DFT results

When Sr3Sn2N2 (strontium tin nitride) (I4/mmm) is calculated with r2SCAN meta-GGA, the bulk modulus B0 is 54 GPa.